Within PBE, Si5 Sn1 (P2/m) is found to have a theoretical band gap of 0.00 eV.